First-principles data

formula; space group; system; method; remark; result
gaseous ZrCl3(Me-amd)⁻; -; doublet, anion of: trichloro(N,N'-dimethylacetamidinato)zirconium; ωB97X-D3(BJ); -; "shortest centre–ligand Zr–Cl bond distance 2.435 angstrom; max. central atom-ligand distance d(Zr-Cl) 2.494 angstrom; centre-to-ligand Zr–N distance 2.230 angstrom; smallest Cl–Zr–Cl bond angle 100 degrees; maximum Cl–Zr–Cl valence angle 106 degrees; smallest Cl–Zr–N valence angle 86 degrees"
H_O in the Ru(0001)/a-Al2O3/Ru(0001) stack; -; 1.1 Å from the terminating plane of the electrode at interface 1, local bonding 2 Al + 1 Ru, density per area 10.5×10¹³ cm⁻²; hybrid DFT (HSE06); "one site in one model; the defect moves or rebonds away from this site; run without spin; not checked against measurements"; defect formation energy at the electrode Fermi level, referenced to H2 and O2 molecules 2.94 eV
Ta(OH)3⁻ + O dissociation channel of electron attachment to an isolated TaO(OH)3 molecule; -; -; r²SCAN-D4//ωB97X-D3(BJ); not checked against measurements; thermodynamic threshold (T = 0 K) 8.30 eV
gas-phase reaction GaBr3(NCMe) → GaBr3 + MeCN; -; NCMe: acetonitrile; ωB97M(2)//PBE0-D3(BJ); this method missed its lab check; bond-breaking enthalpy at 298 K 79.4 kJ mol⁻¹
reaction Ta((CH3)3CNH)(NH)* → Ta((CH3)3CN)(NH)* + H* on N-terminated ε-TaN(10-11); -; -; RPBE//rev-vdW-DF2; -; Ea from the adsorbed reactant 0.81 eV
charge-compensated Ga/Sc co-doped polar orthorhombic ZrO2 (Pca2_1) with Ga on 6.25% and Sc on 6.25% of cation sites and vacancies on 3.12% of O sites; -; 0 GPa, Zr28Ga2Sc2O62 quasirandom supercell, single configuration, single domain, 1-axis on the long axis, 3-axis on the polarization vector as defined from cubic fluorite; hybrid DFT (HSE06); "not checked against measurements; the polar phase is strongly distorted"; "piezoelectric tensor element e31 0.12 C/m2; piezoelectric tensor element e32 -1.62 C/m2; piezoelectric tensor element e15 -0.14 C/m2; piezoelectric tensor element e24 1.10 C/m2"
solid Ga(C3H9OP)Cl3 (C3H9OP has SMILES CP(C)(C)=O); -; molecular crystal, space group Cc, 2 formula units per primitive cell; r²SCAN-D4//rev-vdW-DF2; "the same calculation in rev-vdW-DF2 missed its lab check on differences between like compounds; melting and decomposition are ignored; this method overstates metal-organics' vapor pressures, on average over tenfold"; "log10 vapour pressure (Pa) at 25 °C -4.4; log10 vapour pressure (Pa) at 125 °C 0.7; log10 vapour pressure (Pa) at 175 °C 2.3; log10 vapour pressure (Pa) at 225 °C 3.6; sublimation point at 1 Torr 441 K"
gaseous FeCpCl(CO); -; name: carbonylchloro(cyclopentadienyl)iron; PBE0-D3(BJ)//ωB97X-D3(BJ); "the singlet is spin-contaminated, so the true gap may differ much; a ground state's spin is unsure"; Eel(S = 0) − Eel(S = 1) 0.29 eV
hexagonal aluminum nitride; No. 186; nitrogen recoil atom, wurtzite, PKA bonded to 4 Al, 192-atom supercell at 0 K, launched toward a bonded neighbor about 3° off that bond axis, 3° from the direction to a bonded neighbor, 71° from the c axis, impact parameter 0.1 Å with the Al atom 1.9 Å ahead, single trajectory at a PKA energy of 39.1 eV; RPBE on r²SCAN geometries; not checked against measurements; stored defect energy after relaxation 11.39 eV
TaN(001)/amorphous HfO2/TaN(001) with an excess of 4.8 O atoms nm⁻²; -; "Ta atom (bonded to 5 N at 2.17 to 2.27 Å and 1 Ta at 2.85 Å; 2.1 Å from the defect's centre; 4.5 Å into the electrode from the electrode's outer plane) at an N vacancy (4.4 Å into the electrode from the electrode's outer plane) in a stack"; PBEsol ΔSCF on r²SCAN geometries; "atoms' shifts narrowly missed their lab check; one small model of the interface; the stack has a lower, rebuilt form"; "change in the same atom's Ta 4f binding energy on introducing the defect -0.57 eV; initial-state contribution to the Ta 4f core-level shift relative to the same atom without the defect -0.70 eV; final-state relaxation contribution to the Ta 4f BE shift vs. the same atom with no defect 0.13 eV"
a 5-atom Ni cluster on bare ZrN(100); -; unreacted with the surface; r²SCAN+rVV10; "this method missed its lab check; the flat form isn't level"; energy of the heaped or upright form less the flat-lying form -0.66 eV
Mo_4 supported on bare W2N(001) with the tetragonal β-Mo2N structure; -; lowest total energy among the structures sampled, no cluster-surface reaction; r²SCAN+rVV10; "this method missed its lab check; rests on an intact structure that is metastable against reacting with the surface; the slab's magnetism may be an artefact; the surface is metastable, as it has a lower form"; "average adatom–adatom binding energy per atom of the cluster, isolated-adatom reference (positive = attractive) 0.67 eV; dissociation energy for loss of one atom as an isolated adatom 1.06 eV; E/atom above the bulk metal 1.15 eV; Eb = (E_slab + n E_atom − E_cluster/slab)/n 4.84 eV; fragmentation energy into adsorbed clusters of 2 and 2 atoms 1.77 eV"
gas-phase reaction ZnH(hmds) → Zn + SiMe3(NHSiMe3); -; hmds: bis(trimethylsilyl)amido; CCSD(T)//PBE0-D3(BJ); not checked against measurements; heat of reaction at 298 K (ΔH, negative if exothermic) 50.8 kJ mol⁻¹
gaseous HfCpCl2⁻; -; singlet, anion of: dichloro(cyclopentadienyl)hafnium; ωB97X-D3(BJ); a ground state's spin is unsure; "shortest centre–ligand Hf–C bond distance 2.319 angstrom; max. central atom-ligand distance d(Hf-C) 2.546 angstrom; shortest centre–ligand Hf–Cl bond distance 2.420 angstrom; max. central atom-ligand distance d(Hf-Cl) 2.430 angstrom; chlorine–hafnium–chlorine angle 116 degrees; lowest value of ∠Cl–Hf–Cp 116 degrees"
intermediate of the gas-phase oxidative addition Rh(C2H4)Cp + SiH2Cl2 → Rh(SiH2Cl)(C2H4)CpCl; -; singlet, both breaking and forming bonds present, off the reaction path; PBE0-D3(BJ)//ωB97X-D3(BJ); not checked against measurements; enthalpy relative to the separated reactants at 298 K -69.4 kJ mol⁻¹
tetragonal Pd5HgSe; No. 123; after r2SCAN structural relaxation; r²SCAN with spin–orbit coupling + Boltzmann transport with a constant mean free path; not checked against measurements; "orbital MR (B ⊥ I, Bλ = 100 T nm, three-axis average) 2.3 %; orbital MR (B ⊥ I, Bλ = 1000 T nm, three-axis average) 49 %; ordinary (orbital) longitudinal magnetoresistance averaged over three axes at a field–mean-free-path product of 100 T nm 0.54 %; ordinary (orbital) longitudinal magnetoresistance averaged over three axes at a field–mean-free-path product of 1000 T nm 16 %"
hexagonal silicon carbide; No. 186; Si-site Mo at the Si-core 90° partial (Shockley type, basal plane), 4H polytype, Burgers vector 1/3⟨1-100⟩, line along ⟨11-20⟩, glide plane (0001), core structure: glide set, with the double-period reconstruction, one defect per 12.3 Å of line; HSE06 on r²SCAN geometries; the same calculation in r2SCAN missed its lab check in Si; "binding energy to the dislocation (positive = attractive) at a Fermi level 0.6 eV above the VBM 1.20 eV; binding energy to the dislocation (positive = attractive) at a Fermi level 2.91 eV above the VBM 1.37 eV"
gallium nitride; -; fluorine-on-nitrogen substitution (F_{N}), N↑ − N↓ equivalent to 0 μB at q = +2 and 1 μB at q = +1; DD-r²SCAN; "one charge is never the lowest (negative U); one vibration describes it poorly; such values missed their lab check"; "SHR in charge state +2, from the geometry of charge state +1 40; effective vibrational energy ħΩ of the charge +2 state along the +2/+1 configuration coordinate 31 meV; effective vibrational energy ħΩ of the charge +1 state along the +2/+1 configuration coordinate 30 meV; PL band width W(0 K) for hole capture by the +1 state 0.49 eV"
Al3O3N (amorphous); -; one Ar atom; PBE0-D3(BJ) on r²SCAN+rVV10 geometries; "not checked against measurements; a learned potential made the glass"; E_sol (most stable site, vs. free gas, < 0 if bound, median of 5 cells) 1.93 eV
wurtzite AlN with Sc on 41.7% of the cation sites; -; (0001) film at 0% biaxial strain, one quasi-random Al28Sc20N48 cell; HSE06 on r²SCAN+rVV10 geometries; this method missed its lab check; calculated E_gap (counting any defect levels) 4.43 eV
rearranged amorphous SiO2 with free OH groups after adsorption of 4.1 HF/nm²; -; removal of one surface atom as H2O(g), 1.45 nm² surface cell; HSE06//r²SCAN+rVV10; "not checked against measurements; a rebuilt layer, which a real surface needn't reach; an upper bound; one patch of a glass that a learned potential made"; minimum removal energy over the sites sampled, any ligands coming from the surface 0.64 eV
amorphous In-Ga-Zn oxide (In:Ga:Zn = 1:2:1); -; "Ga atom (bonded to 5 O; to 4 O without the defect; 3.28 Å from the defect) at an O vacancy holding one H (charge +1; as H on metal; the missing O was bonded to 3 Ga; nearest metals Ga at 1.7 Å, Ga at 2.7 Å, Zn at 3.2 Å, Ga at 3.3 Å and Zn at 3.5 Å)"; DFT (r2SCAN); "not checked against measurements; a learned potential made the glass; without the cell's charged background, about 0.2 eV higher per unit of positive charge; with the core hole its sign may differ"; "Ga 1s binding energy shift in the initial-state approximation, relative to the Ga mean in the pristine film 0.38 eV; initial-state Ga 1s core-level binding energy shift relative to the same atom in the defect-free structure 0.14 eV"
cubic molybdenum; No. 229; isolated 1.12 nm thick (110) slab, 5-atomic-layer slab, ordered H adsorption on the top side at a coverage of 7.1 × 10¹⁴ atoms/cm²; DFT (r2SCAN); -; "optimized spacing between layers 1 and 2, counted from the top surface 2.159 angstrom; optimized spacing between layers 2 and 3, counted from the top surface 2.241 angstrom; optimized spacing between layers 3 and 4, counted from the top surface 2.246 angstrom"
an extra Bi atom in amorphous W2N; -; relaxed from the largest voids, mean over sites; DFT (r2SCAN); a learned potential made the glass; "Bader charge of Bi at the saddle point of the lowest-barrier hop 0.00 e; VB(Bi) at the TS of the lowest-Ea hop 22.8 Å³; local moment on the Bi atom at the top of the lowest migration barrier 0.0 μB; nearest-neighbour distance of Bi at the saddle point of the lowest-barrier hop 2.63 angstrom"